Simulation summary

| Compound | Space group | System | Method | Remark | IP [eV] | experimental value |
|---|---|---|---|---|---|---|
| AlOF | Pmmn | sheet, 3 layers | PBE+D3(BJ) | - | 7.93 | - |
| VScAs₂Br₂ | Pm | two-dimensional (2D) nanosheet, 2-layer-thick film | rev-vdW-DF2 | doubtful | 5.17 | - |
| ordered Hf₀.₅Ti₀.₅O₂(100) | P4̄2₁m | 9.5 Å thick film | GGA-PBE | - | 7.55 | - |
| ordered In₀.₅Ga₀.₅N(112̄0) | P3m1 | 6.7 Å thick film | vdW-DF2 | - | 5.75 | - |
| PbCa₂O₄(010) | Pbam | 14.6 Å thick film | MS2 | - | 5.00 | - |
| monoclinic GaTe | C2/m | sheet, 2 layers | DFT-LDA | - | 4.98 | GaTe (C2/m): ionisation energy 4.95 eV |
| ordered Ag₂Se₀.₅Te₀.₅(010) | Pc | 8.7 Å thick film | r2SCAN meta-GGA | - | 4.99 | - |
| Pb₆SeTe₅(101̄0) | P3̄m1 | 3.9 Å thick film | GGA-PBEsol | - | 4.50 | - |
| ordered InTe₀.₇₅S₀.₂₅ | - | two-dimensional (2D) nanosheet | r²SCAN+D3(BJ) | doubtful | 5.75 | - |
| ordered SnS₀.₅Se₁.₅ | P2₁/m | two-dimensional (2D) nanosheet, 3-layer-thick film | PBE0@PBE | doubtful | 6.97 | - |
| ZnCdSeTe(112̄0) | P3m1 | 6.4 Å thick film | LAK | - | 5.74 | - |
| AlAgSSe(010) | Cc | 12.5 Å thick film | GGA-PBE | - | 5.77 | - |
| ordered Sc₀.₇₅Al₀.₂₅N(112̄0) | R3̄m | 6.2 Å thick film | GGA-PBEsol | - | 3.70 | - |
| ordered K₀.₅Na₀.₅I(112̄0) | R3̄m | 9.4 Å thick film | r2SCAN meta-GGA | - | 5.79 | - |
| Zn₃Cd₂S₃Se₂(112̄0) | R3m | 3.9 Å thick film | DFT-LDA | - | 6.14 | - |
| ordered WS₀.₅Se₁.₅ | Pmn2₁ | two-dimensional (2D) nanosheet, 2-layer-thick film | HSE06@PBE | doubtful | 5.49 | - |
| CsI(110) | Fm3̄m | 10.8 Å thick film | GGA-PBEsol | - | 5.20 | CsI (Pm-3m): ionisation energy 6.45 eV (photoelectric threshold) |
| scheelite-type ThGeO₄(001) | - | 8.6 Å thick film | DFT-LDA | - | 7.06 | - |
| Sb₂SeTe₂ | R3m | two-dimensional (2D) nanosheet, 3-layer-thick film | r²SCAN+D4 | doubtful | 5.17 | - |
| ordered SnSe₀.₅Te₀.₅(112̄0) | R3̄m | 8.8 Å thick film | GGA-PBE | - | 4.59 | - |
| Mg₂H₂O₃ | P3̄m1 | two-dimensional (2D) nanosheet, 1 ML | PBEsol+D3 | - | 3.81 | - |
| Ga2Al3P2As3 | Imm2 | (100) surface, 4.0 Å film | HSE06@PBE | - | 6.07 | - |
| Si2CGe | R3m | (11-20) surface, 3.4 Å film | GGA-PBE | - | 4.80 | - |
| Al₂InP₂As(112̄0) | P3m1 | 8.0 Å thick film | GGA-PBEsol | - | 5.40 | - |
| MgSbSe₃ | R3̄ | two-dimensional (2D) nanosheet, 1 ML | HSE06 hybrid DFT | - | 6.49 | - |
| In2PSb | R3m | (11-20) surface, 6.6 Å film | GGA-PBEsol | - | 4.87 | - |
| ordered Hf₀.₅Zr₀.₅O₂(010) | Pmmn | 5.4 Å thick film | HSE06@PBE | - | 6.06 | - |
| AlBN₂(112̄0) | P3m1 | 5.7 Å thick film | PW91 | - | 5.11 | - |
| ordered Mg₀.₅Zn₀.₅O(112̄0) | R3̄m | 7.4 Å thick film | DFT-LDA | - | 4.94 | - |
| antifluorite Li₂Se(110) | - | 8.5 Å thick film | HSE06@PBE | - | 5.84 | - |
| alpha-Ge(110) | - | H-terminated 10.2 Å slab | GGA-PBE | - | 4.39 | - |
| stranskiite (Zn₂CuAs₂O₈) | - | (001) facet, 18.8 Å thick film | GGA-PBEsol | - | 7.08 | - |